| Crystal | Space group | Case | Theory | Remark | Result |
|---|---|---|---|---|---|
| cubic InP | F-43m, #216 | substitutional Si on the P site, charge 0, spin 1/2, about Cs symmetry, nucleus: In with 1 Si at 2.55 Å and 3 P at 2.57 Å, 2.55 Å from the atom with the most spin | PBEsol on HSE06 geometries | sensitive to the k-mesh | net spin on the atom (in its Voronoi cell) 0.001 electrons |
| m-ZrO<sub>2</sub> | - | substitutional Os on the Zr site, charge 0, spin 1, about C1 symmetry, nucleus: Zr with 7 O at 2.04 to 2.31 Å, 3.41 Å from the atom with the most spin | PBEsol on HSE06 geometries | - | net spin on the atom (in its Voronoi cell) 0.005 electrons |
| monoclinic HfO2 | P21/c | Nb on Hf's site next to interstitial O, charge -2, spin 1/2, about C1 symmetry, nucleus: Hf with 7 O at 2.03 to 2.33 Å, 3.41 Å from the atom with the most spin | DD-PBE0 on HSE06 geometries | - | net spin on the atom (in its Voronoi cell) 0.003 electrons |
| wurtzite AlN | P6<sub>3</sub>mc, #186 | substitutional Se on the N site, charge 0, spin 1/2, about Cs symmetry, nucleus: Se with 4 Al at 2.28 to 2.36 Å, part of the defect, 2.36 Å from the atom with the most spin | DFT-HSE06 | - | net spin on the atom (in its Voronoi cell) 0.000 electrons |
| hexagonal La2O3 | P-3m1 | N on O's site next to a vacancy of O, charge 0, spin 1/2, on the O site with 6 La at a mean 2.73 Å and the O site with 4 La at a mean 2.39 Å, about Cs symmetry, nucleus: La with 6 O at 2.30 to 2.71 Å, 3.91 Å from the atom with the most spin, mean of 2 alike | DD-PBE0 on HSE06 geometries | - | net spin on the atom (in its Voronoi cell) 0.130 electrons |
| zinc-blende Si<sub>0.5</sub>Ge<sub>0.5</sub> | - | substitutional Ag on the Si site, an ordered alloy, charge -2, spin 1/2, about C1 symmetry, nucleus: Ge with 4 Si at 2.40 to 2.41 Å, 3.89 Å from the atom with the most spin | r²SCAN on HSE06 geometries | - | net spin on the atom (in its Voronoi cell) 0.030 electrons |
| 4H-SiC | P6<sub>3</sub>mc, #186 | substitutional Pd on the Si site, 4H polytype, charge 0, spin 1, on the hexagonal site of Si, about Cs symmetry, nucleus: C with 3 Si at 1.85 Å and 1 Pd at 2.08 Å, 2.08 Å from the atom with the most spin | r²SCAN on HSE06 geometries | the ground state is unsure | net spin on the atom (in its Voronoi cell) 0.327 electrons |
| α-Ge | - | Au at a substitutional site, at the measured lattice, charge -2, spin 1/2, about Cs symmetry, nucleus: Ge with 4 Ge at 2.43 to 2.46 Å, 6.12 Å from the atom with the most spin | PBEsol on HSE06 geometries | not a gapped ground state in this method; sensitive to the k-mesh | net spin on the atom (in its Voronoi cell) 0.013 electrons |
| HfZrO4 | Pc | Al on Hf's site next to W on Hf's site, polar orthorhombic phase, Hf and Zr in alternate (001) planes, charge -1, spin 1, about C1 symmetry, nucleus: W with 7 O at 1.98 to 2.31 Å, part of the defect and with the most spin | PBEsol on HSE06 geometries | - | net spin on the atom (in its Voronoi cell) 1.367 electrons |
| sapphire (Al<sub>2</sub>O<sub>3</sub>) | - | substitutional La on the Al site complexed with a Cu interstitial, charge +3, spin 1, about C1 symmetry, nucleus: Cu with 6 O at 1.87 to 1.93 Å and 1 Al at 2.27 Å, part of the defect and with the most spin | DFT-HSE06 | - | net spin on the atom (in its Voronoi cell) 1.002 electrons; net s spin on the atom (in its PAW sphere) -0.010 electrons; net p spin on the atom (in its PAW sphere) -0.018 electrons; net d spin on the atom (in its PAW sphere) 1.028 electrons |
| rutile SnO2 | P42/mnm | Cd on Sn's site, charge 0, spin 1, about D2h symmetry, nucleus: Sn with 6 O at 2.06 Å, 3.72 Å from the atom with the most spin, mean of 4 alike | DD-PBE0 on HSE06 geometries | - | net spin on the atom (in its Voronoi cell) -0.001 electrons |
| zircon-type HfSiO<sub>4</sub> | - | substitutional Sb on the Hf site, charge 0, spin 1/2, about D2d symmetry, nucleus: Hf with 8 O at 2.11 to 2.26 Å, 6.59 Å from the atom with the most spin, mean of 4 alike | PBEsol on HSE06 geometries | this charge is never the stable one | net spin on the atom (in its Voronoi cell) 0.002 electrons |
| zinc-blende GaP | F-43m | Sn on P's site, charge +1, spin 1, about C3v symmetry, nucleus: P with 4 Ga at 2.34 to 2.36 Å, 3.9 Å from the atom with the most spin, mean of 3 alike | DFT-HSE06 | the ground state is unsure | net spin on the atom (in its Voronoi cell) 0.017 electrons; net p spin on the atom (in its PAW sphere) 0.011 electrons |
| diamond cubic Si | Fd-3m | Se on Si's site next to interstitial Ni, charge +1, spin 1/2, about Cs symmetry, nucleus: Si with 3 Si at 2.33 to 2.35 Å and 1 Se at 2.46 Å, 4.14 Å from the atom with the most spin | DFT-HSE06 | probably depends on the cell's size | net spin on the atom (in its Voronoi cell) 0.098 electrons; net s spin on the atom (in its PAW sphere) 0.003 electrons; net p spin on the atom (in its PAW sphere) 0.034 electrons |
| cubic Y2O3 | Ia-3 | Bi on Y's site, charge -3, spin 1/2, on the Y site with 6 O at a mean 2.28 Å, about C1 symmetry, nucleus: Bi with 2 O at 2.36 to 2.41 Å, part of the defect and with the most spin | DFT-HSE06 | this charge is never the stable one | net spin on the atom (in its Voronoi cell) 0.488 electrons; net s spin on the atom (in its PAW sphere) -0.001 electrons; net p spin on the atom (in its PAW sphere) 0.319 electrons; net d spin on the atom (in its PAW sphere) 0.006 electrons |
| c-In<sub>2</sub>O<sub>3</sub> | - | substitutional Tc on the In site, charge +3, spin 1/2, on the In site with 6 O at a mean 2.19 Å, about C2 symmetry, nucleus: O with 1 Tc at 1.78 Å and 1 In at 2.40 Å, 1.78 Å from the atom with the most spin, mean of 2 alike | r²SCAN on HSE06 geometries | - | net spin on the atom (in its Voronoi cell) -0.008 electrons |